First-principles data

| crystal | system | functional | remark | desorption energy of the gaseous product [eV] |
|---|---|---|---|---|
| hydroxylated (101) face of α-cristobalite (SiO2) bearing 4.9 Q³ silanols per nm² | etch step (*O)SnF3 + H2O(g) → *OH + SnF3(OH)(g) (H2O breaking the last Sn-O back bond; once the site has reacted with 2 HF; Sn in place of the reacting Si atom; the site also has a dative bond to *OH), in-plane cell area of 1.63 nm² | r²SCAN+rVV10 | not checked against measurements; a better way to the gas may need less; other bonds change too | 1.81 |